Compound; Symmetry; System; Theory; Electron band mass [m0]
Cu6Cs4Te5; P31m; +0.8% biaxial strain in the (11-20) plane; GGA-PBE; 0.51